MS1 gives NaLi2AcP2 (P-3m1) a computed max. energy gap near EF of 1.242 eV and a computed HOMO-LUMO gap of 1.242 eV.

PBEsol+D3 predicts that an In-on-Sn substitution (In_Sn) (next to 4 Ge) in Sn5Ge7Si4 (P3m1) (1 in 15) (remark: doubtful) has a total spin moment per cell of 0.001 μ_B and a largest local magnetic moment (spin contribution) of 0.000 μ_B.

DFT-PBEsol gives the La2GaAl2Ge (11-20) surface (P-6m2) (8.6 Å film) a WF of 3.9 eV.

SG4 predicts that a neutral Mg vacancy (V_Mg) (site 2 of 2) in Ca2Mg5As3N2 (I4/mmm) (24-atom cell, from the pure elements) (remark: doubtful: it includes the strain energy of another functional's geometry) has an E_f of 4.2 eV.

TASK gives neutral antisite P on the Ga sublattice (P_Ga) in GaAl3PAs3 (Pmm2) (32-atom cell) a computed max. energy gap near EF of 0.937 eV and a computed HOMO-LUMO gap of 0.605 eV.

hybrid DFT (HSE06) predicts that a neutral Ba vacancy (V_Ba) (site 1 of 2) in Ba4TaRu3O12 (R-3m) (40-atom cell) has a total spin moment per cell of 8 μ_B and a largest local magnetic moment (spin contribution) of 1.482 μ_B.

DFT (r2SCAN) predicts that an atomically thin sheet of Hf3Se4Te2 (C2/m) (1 layer) has a conduction band minimum below the vacuum level of 4.8 eV.

DFT (r2SCAN) predicts that CaHf3Pd12 (P4/mmm) has an electronic density of states near the Fermi level (within about 0.4 eV) of 0.242 states/eV per atom.

hybrid DFT (HSE06) gives neutral H at an interstitial site (H_i) in CsCdVCl6 (P312) (27-atom cell) a computed HOMO-LUMO gap of 0.580 eV, a total spin moment per cell of 7 μ_B and a largest local magnetic moment (spin contribution) of 2.553 μ_B.

DFT (LDA) predicts that a Sr-on-Ba substitution (Sr_Ba) in BaYAgTe3 (Cmcm) (1 in 6) (remark: doubtful: it includes the strain energy of another functional's geometry) has a substitution energy of 0.3 eV.

DFT (r2SCAN) predicts that V3Mo2Cr4 (P-3m1) has a ΔHf of 0.0 eV per atom.

hybrid DFT (HSE06) gives the HfPdSi (001) surface (Pnma) (11.3 Å film) a WF of 3.9 eV.